DFT results

formula	space group	system	method	remark	result	measured
GaYb	Pm3̄m	-	DFT-r2SCAN	-	crystallographic density Dx 8.93 g/cc; decomposition energy ΔEd (compound minus competing phases) 10 meV/atom; E_coh per atom 3.04 eV atom⁻¹; total density of states (TDOS) at EF 0.82 per eV per atom	-
xenotime YPO₄	I4₁/amd	-	DFT-HSE06	-	high-frequency dielectric constant 3.01; frequency of the lowest Γ-point optical mode 125 1/cm; frequency of the highest optical mode at the Γ point (LO–TO splitting included) 1202 1/cm	-
SnInLiTe₄	I4̄	-	r2SCAN+rVV10	-	decomposition energy ΔEd (compound minus competing phases) 20 meV/atom	-
LaRa₂I₂Br₅	P2₁/m	-	r2SCAN+rVV10	without LO-TO splitting	highest-frequency Γ mode without LO–TO splitting 146 1/cm	-
Y₄GeS₃	R3̄m	-	DFT-r2SCAN	-	crystallographic density Dx 4.86 g/cc; decomposition energy ΔEd (compound minus competing phases) 61 meV/atom; E_coh per atom 5.63 eV atom⁻¹; total density of states (TDOS) at EF 0.26 per eV per atom	-
TlCsSb₂O₄	C2	-	r2SCAN+rVV10	-	dn_avg/dP 53.76 10⁻³ per GPa; maximum stress-optic coefficient 41.91 per TPa; maximum acousto-optical figure of merit n⁶p²/(ρv³) for longitudinal sound waves 147.6 10⁻¹⁵ s³/kg; maximum n⁷p²/(ρv) for Brillouin scattering 957.3 10⁻⁹ m² s/kg	-
2H-InCuO₂	-	-	DFT-r2SCAN	-	magnetic moment per atom 0.0 μB per atom	-
Bi₂Cd₂LiCs	P3̄m1	-	DFT-r2SCAN	-	formation energy per atom -0.4 eV atom⁻¹	-
InSbP₄O₁₄	Pna2₁	-	DFT-HSE06	-	calculated smallest direct band-gap energy Eg,dir 5.42 eV	-
PbSr₂Na₂O₅	P1̄	-	DFT-HSE06	-	calculated smallest direct band-gap energy Eg,dir 2.83 eV	-
Sn₂HgSrO₆	Pmn2₁	temperature: 300	DFT-r2SCAN	-	4-phonon to total scattering rate ratio for heat-carrying modes (phonon BTE, r2SCAN, 300 K) 26 %; Λ at κ_cum/κL = 0.5 (r2SCAN phonon BTE, 300 K) 2.4 nm	-
RhThSb	R3m	-	DFT-r2SCAN	-	formation energy per atom -1.1 eV atom⁻¹	-
ZnSiP₂	P4̄m2	-	DFT-r2SCAN	-	formation energy per atom -0.4 eV atom⁻¹	ZnSiP2 (I-42d): formation enthalpy = -123.9 kJ/mol
CdNa₂Se₂	I4̄2d	-	DFT-HSE06	-	calculated Eg 2.2 eV	-
In₃La	Pm3̄m	-	DFT-r2SCAN	-	minimum over directions of the r2SCAN phonon-limited resistivity ρ at room temperature 17.37 uOhm cm; resistivity anisotropy ρ_max/ρ_min (r2SCAN) 1; r2SCAN electron-phonon resistivity at 77 K in the Ziman approximation 3.70 uOhm cm; phonon-limited temperature coefficient of resistivity α (r2SCAN, 300 K) 0.34 % per K; electron transport lifetime τtr at room temperature (Drude model, r2SCAN) 8.0 fs; Drude plasma frequency calculated with r2SCAN 5.95 eV	-
PbTl₂S₂	R3̄m	-	DFT-r2SCAN	-	magnetic moment per atom 0.0 μB per atom	-
Cu₃S₂	P6₃/mmc	-	DFT-r2SCAN	-	decomposition energy ΔEd (compound minus competing phases) 35 meV/atom; total density of states (TDOS) at EF 0.51 per eV per atom	-
NiP₄	Pc	-	DFT-r2SCAN	-	crystallographic density Dx 3.74 g/cc; decomposition energy ΔEd (compound minus competing phases) 84 meV/atom; E_coh per atom 3.82 eV atom⁻¹	-
In₂CdSe₄	P2/m	-	r2SCAN+rVV10	-	formation energy per atom -0.6 eV atom⁻¹	-
monoclinic MoO₂	-	substrate: sapphire(0001)	DFT-r2SCAN	-	ε_misfit (best simple match on α-Al₂O₃(0001)) 13.8 %; area of the smallest cell commensurate with sapphire(0001) at no more than 2% misfit 235 Å²	-
Ba₃PCl₃	Pm3̄m	-	r2SCAN+D3	-	mean atomic volume 37 Å³/atom	-
HgCsSb	P6₃/mmc	-	DFT-PBEsol	-	formation energy per atom -0.4 eV atom⁻¹	-
Cs3AuTe2	R-3c	-	r2SCAN+rVV10	-	dn_avg/dP 55.88 10⁻³ per GPa; maximum acousto-optical figure of merit n⁶p²/(ρv³) for longitudinal sound waves 284.2 10⁻¹⁵ s³/kg; maximum n⁷p²/(ρv) for Brillouin scattering 851.9 10⁻⁹ m² s/kg	-
Au₃Rb₃As₂	R3̄m	-	r2SCAN+rVV10	-	calculated Eg 1.4 eV	-